Calculated properties

compound; space group; case; theory; magnetic moment [μB/atom]
PdCoPt4; Pmmm; on the lattice of PdCoNi4; r2SCAN; 0.44
Cu5Mn3; P2/m; on the lattice of Mn3Pd5; HSE06; 0.00
CdGd3O; R-3m; -; SCAN+rVV10; 0.00
FeSi2Ti2; P4/mbm; +0.5% biaxial strain in the (100) plane; PBEsol; 0.16